the reaction cyclo[CCCHCHCHCH]* → CCHCHCHCHC* on Mo(110) by rev-vdW-DF2 (remark: this method missed its lab check) → forward barrier Ea,fwd, referenced to the adsorbed reactant 0.82 eV
reaction Ru(CH2CHCHCH2)(PhEt)* → Ru(PhEt)* + CH2CHCHCH2* on Ru(0001) precovered with 10.1 H per nm², 1.59 nm² cell, PhEt: ethylbenzene by optB88-vdW//rev-vdW-DF2 (remark: the same calculation in rev-vdW-DF2 missed its lab check on clean surfaces' barriers; the barrier may be far too high, as the path may not begin at the reactant's lowest pose; the search may have missed a lower arrangement of the layer; the saddle is mainly another motion than the bond's breaking) → forward barrier Ea,fwd, referenced to the adsorbed reactant 1.50 eV, transition-state energy relative to the gas-phase reactant -1.25 eV, coverage-induced shift of the transition-state energy from its clean-surface value, both relative to the gas phase 1.41 eV
dissociation of adsorbed CH2CHCCH into adsorbed CHCHCCH and H on Rh(211) by rev-vdW-DF2 (remark: this method missed its lab check) → forward barrier Ea,fwd, referenced to the adsorbed reactant 0.56 eV, transition-state energy relative to the gas-phase reactant -3.36 eV